- Ba3LaB24 [P4/mmm], (001) surface, ending in half a plane of Ba over B, 4 B, B, Ba, B, 4 B, B and La: DFT-r2SCAN workfunction 2.45 eV